DFT results

Ir8Fe in I4/mmm, no. 139 (+2% (001) biaxial strain) was studied in DFT-r2SCAN (remark: doubtful), where its energy relative to the unstrained cell equals 19.18 meV/atom.